DFT results

Within GGA-PBEsol, tetragonal MgAg2I4 (space group P-42m) is found to have a hole mass (harmonic mean over directions) of 0.587 m_e, a shear modulus (Hill average) of 5.89 GPa, a Young's modulus (Hill average) of 15.74 GPa, an elastic constant C11 of 21.39 GPa and an elastic constant C12 of 12.54 GPa.
Within r²SCAN+D3(BJ)-ATM, rhombohedral HfAl2ZnO6 (space group R3) is found to have a hole mass (harmonic mean over directions) of 1.867 m_e.